First-principles data

Compound  Symmetry  Case  Method  Remark  Formation enthalpy [eV]
CsRb2Ag3As2  R-3m  neutral Rb vacancy, 32-atom cell, from the pure elements  PET-OMat-S (machine-learned potential)  -  1.0
Sr5Tl3  Fmmm  neutral Tl vacancy (site 1 of 3), 32-atom cell, Tl-rich  r2SCAN+SOC  doubtful: it includes the strain energy of another functional's geometry  1.5
Ba2OFAt  C2/m  neutral F vacancy, 30-atom cell, from the pure elements  r2SCAN meta-GGA  doubtful: it includes the strain energy of another functional's geometry  6.5
La₅Sn₂O₁₂ (lanthanum tin oxide)  C2/m, #12  neutral vacant O site (site 1 of 4), 38-atom supercell, elemental reference states  DFT-LDA  doubtful: it includes the strain energy of another functional's geometry  0.9
Hf₃CuZn₈ intermetallic  Cm, #8  neutral vacant Zn site (site 1 of 4), 36-atom supercell, elemental reference states  AM05  doubtful: it includes the strain energy of another functional's geometry  1.2
ReW₃S₄Se₄  Pmm2, #25  neutral antisite S on the Se sublattice (site 2 of 2), 24-atom supercell, elemental reference states  rVV10  -  -0.7
FePd₇ intermetallic  Fm-3m, #225  neutral N at an interstitial site, 32-atom supercell, Fe-rich conditions  PET-OMat-S (machine-learned potential)  -  1.3
NaHCN2  Pbcm  neutral N vacancy (3-fold site), 40-atom cell, from the pure elements  r2SCAN+rVV10  -  3.1
Pb3CdSn2Se6  P1  neutral Cd-on-Pb antisite (site 3 of 3), 24-atom cell, from the pure elements  r2SCAN meta-GGA  -  0.2
Rh₃CoGa₄ intermetallic  P4/mmm, #123  neutral vacant Co site, 32-atom supercell, elemental reference states  DFT (PBEsol)  -  0.4
TiVO₄ (titanium vanadium oxide)  Pmc2₁, #26  neutral vacant Ti site, 24-atom supercell, elemental reference states  r2SCAN+D3(BJ)  doubtful: it includes the strain energy of another functional's geometry  9.9
V6IrGa  Pm-3  neutral V-on-Ir antisite, 32-atom cell, from the pure elements  HSE06 hybrid DFT  doubtful: it includes the strain energy of another functional's geometry  2.3
Ni₄AuGa₃ intermetallic  P4/mmm, #123  neutral antisite Ni on the Ga sublattice (site 2 of 3), 32-atom supercell, elemental reference states  DFT (PBEsol)  -  1.1
ordered Ga₀.₂₅Al₀.₇₅As  R3m, #160  neutral vacant As site (site 8 of 8), 48-atom supercell, elemental reference states  WC  doubtful: it includes the strain energy of another functional's geometry  3.7
Cs₂K₂HgAs₂ (cesium potassium mercury arsenide)  R-3m, #166  neutral vacant Hg site, 28-atom supercell, elemental reference states  r2SCAN meta-GGA  -  1.8
ordered Cd₀.₁₂₅Zn₀.₈₇₅S₀.₇₅Se₀.₂₅  P3m1, #156  neutral antisite Cd on the Zn sublattice (site 6 of 7), 48-atom supercell, elemental reference states  rev-vdW-DF2  doubtful: it includes the strain energy of another functional's geometry  0.7